DFT results

[r²SCAN] BiBr₄Cu [P-1], (100) slab: surface energy σ = 0.10 J/m2
[r²SCAN] MoO₁₆Si₄Zr₃ [Pmm2], (010) slab: surface energy σ = 1.01 J/m2